First-principles data

H at an interstitial site in amorphous In-Zn oxide (In:Zn = 1:2 at. ratio), sample #1, 156 atoms by HSE06 (relaxed in HSE06) + transition-state theory with r2SCAN prefactors (remark: a learned potential made the glass; the activation energy is too high, to judge by measurements) -> Ea of defect diffusion in charge state +1, 100–400 °C 1.12 eV, log10 of the pre-exponential factor of the diffusion coefficient in cm²/s, q = +1, from 100 to 400 °C -1.4
the Σ9 (110) twist grain boundary in bcc Ta by RPBE (remark: not checked against measurements; the cut leaves faces that lie above the crystal's plain ones) -> W_sep (work of separation) 4.21 J/m2
reaction Mo((CH3)3CN)2(N(CH3)2)2* → Mo((CH3)3CN)2(CH3NCH2)(N(CH3)2)* + H* on Mo(110) precovered with 9.1 O per nm², lateral cell area: 1.75 nm² by harmonic transition-state theory on RPBE//rev-vdW-DF2 (remark: the barrier may be too high, as the path starts above the reactants' lowest state; the layer rearranges into a higher form than its reference, and a lower one may exist; may be too fast, as any rise to the separated fragments isn't counted) -> log10 of the reactive sticking coefficient at 300 °C, neglecting site blocking by the layer -33.2
H₂(a) → 2 H(a) over Rh(111) predosed with Cl to 4.0 atoms/nm², lateral cell area: 1.01 nm² by harmonic transition-state theory on rev-vdW-DF2 (remark: this method missed its lab check on clean surfaces' barriers) -> 300 °C reverse rate constant per site at unit coverages, log10(k/s⁻¹) 10.7, log10 of the reactive sticking coefficient at 300 °C, neglecting site blocking by the layer 0.0
Al-terminated RuAl(100) slab carrying adsorbed Ru(CH₂C(CH)CH₂) by rev-vdW-DF2 (remark: this method missed its lab check) -> formation energy (reference species: Ru(s), CH₄(g), H₂(g)) 4.94 eV
dissociation of adsorbed SiH₂I into adsorbed SiH₂ and an adsorbed I atom on Si-terminated IrSi(011) (axes b < a < c) by optB88-vdW//rev-vdW-DF2 (remark: not checked against measurements) -> ΔEr (each adsorbed species calculated separately) -0.25 eV
amorphous ternary oxide containing indium and zinc in a mole ratio of 1 to 3, Zn atom (bonded to 4 O; 3.48 Å from the defect) at interstitial H (charge -1; as H on metal; nearest metals Zn at 1.7 Å, Zn at 1.7 Å, Zn at 2.6 Å, Zn at 2.6 Å and Zn at 2.7 Å) by r2SCAN meta-GGA (remark: not checked against measurements; a learned potential made the glass; usually not the lowest form at this charge; without the cell's charged background, about 0.2 eV higher per unit of positive charge; with the core hole its sign may differ) -> initial-state Zn 1s core-level binding energy shift relative to the Zn average in the defect-free film -0.18 eV, initial-state Zn 1s core-level shift (CLS) from the same atom's binding energy in the pristine structure 0.00 eV
S-covered Cu(110) at a coverage of 8.4 S atoms/nm², starting from the clean surface, reaction 1/2 S2(g) → S(surface), A = 0.72 nm² per surface cell by r2SCAN+rVV10 (remark: this method missed its lab check; a rebuilt layer, which a real surface needn't reach) -> average reaction energy from zero to this coverage -2.30 eV, incremental reaction energy, averaged from 5.6 per nm² up to this coverage -1.55 eV